DFT results

* ScGaAlN3 (#107), +4.5% shear deformation between [110] and [001]: SCAN calculated bandgap 1.2 eV
* YScAlN3 (P3m1): SevenNet-l3i5 (machine-learned potential) bulk modulus B 180 GPa